With r²SCAN, we obtain for Al substituting for Ga in ZrCu2Ga (#225) (1 in 8) a D(E) averaged from about 0.4 eV below to about 0.4 eV above EF of 0.285 states/eV per atom.
Calculations on Nb substituting for Ta in Zr2TaMoC4 (P1) (1 in 4) with HSE03+SOC (remark: doubtful: the cells may differ in a second way, such as a distortion that only some of them made, so their differences needn't come from the stated change) yield a D(E) averaged from about 0.4 eV below to about 0.4 eV above EF of 0.277 states/eV per atom.
With r²SCAN, we obtain for Li substituting for Ga in InGaZnO4 (#160) (1 in 7) a unit-cell parameter a of 3.322 Å, a unit cell dimension c of 25.49 Å, an average nearest-neighbor distance at the 5-coordinate dopant site of 2.048 Å and a volume change per atom of -0.345 %.
With r²SCAN, we obtain for the (110) surface of TaNbCo (Fmmm) (6.4 Å film) a D(E) averaged from about 0.2 eV below to about 0.2 eV above EF of 1.052 states/eV per atom.
Calculations on the neutral Nb vacancy in TiNbMo2 (#225) (32-atom cell, from the pure elements) with PET-MAD-S 1.6 (machine-learned potential) yield a formation energy E_f of 3.84 eV.
With r²SCAN, we obtain for Pd4Au (Immm) a theoretical VBM–CBM gap of 0.00 eV.
Calculations on the neutral P vacancy (site 6 of 6) in ordered In0.5Al1.5BP3 (#156) (36-atom cell, from the pure elements) with GGA-PBEsol yield a formation energy E_f of 0.40 eV.
Calculations on IrSbAs (#14) with HSE yield a theoretical Eg^dir of 1.339 eV.